Compound  Case  Method  Result
aqueous [Ga(NH3)4(H2O)2]³⁺  octahedral, singlet  B3LYP-D4/C-PCM with no outer waters  Ga–N(NH3) distance 2.054 angstrom; Ga–OH₂ distance 2.121 angstrom
Ga(NH₃)(H₂O)₅³⁺ (aq)  octahedral coordination, spin singlet  B3LYP-D4/C-PCM with no outer waters  Ga–N(NH3) distance 2.003 angstrom; shortest bond distance between gallium and an aqua ligand 2.015 angstrom; d_max(Ga–OH2) 2.026 angstrom